Crystal  Space group  Theory  Remark  Magnetic moment [μB/atom]
gold scandium sulfide (AuScS2)  R-3m  r²SCAN+rVV10  -  0.00
neodymium selenide (Nd5Se7)  C2/m  DFT (r2SCAN)  4f moments left out  0.00
intermetallic Hf2MoIr  Fm-3m  DFT (r2SCAN)  the magnetic order is undecided  0.05
calcium lead oxide (CaPb2O3)  Pnma  HSE06+D3  -  0.00
hafnium zirconium silicide (Hf2ZrSi2)  P4/mbm  DFT (r2SCAN)  -  0.00
indium monoselenide  I4/mmm  r²SCAN+rVV10  -  0.00
cadmium titanium oxide (Cd2Ti3O8)  P63mc  r²SCANh  -  0.00
calcium lanthanum nitride (CaLaN4)  C2  DFT (r2SCAN)  -  0.00
NaLaScSbO6  Pc  DFT (r2SCAN)  -  0.00
NiV3S6  P-1  DFT (r2SCAN)  -  0.30
ordered CuAlTe0.5S1.5  C2  hybrid DFT (HSE06)  -  0.00
intermetallic Ti2NbZn  Fm-3m  r²SCAN+rVV10  the magnetic order is undecided  0.00
SrZn2P2  P-3m1  hybrid DFT (HSE06)  -  0.00
intermetallic Pu2ZnGa3  P6/mmm  DFT (r2SCAN)  -  1.95
Ruddlesden-Popper Sr2TiO4  I4/mmm  DFT (r2SCAN)  -  0.00
cobalt aluminum silicide (CoAl6Si2)  P-62m  DFT (r2SCAN)  -  0.00